Calculated properties

RPBE on rescaled r2SCAN geometries gives P trapped at a vacancy in Pd (Fm-3m) (vacancies in equilibrium, under 1 bar each of PH3 and H2, if no compound forms) (remark: not checked against measurements; run without spin, though r2SCAN would give the crystal moments; beyond the dilute limit, so only a formal value) a log₁₀ ceq (dissolved P atoms per host atom, T = 100 °C) of 13.2, a log₁₀ ceq (dissolved P atoms per host atom, T = 400 °C) of 8.4 and a log₁₀ ceq (dissolved P atoms per host atom, T = 800 °C) of 6.3.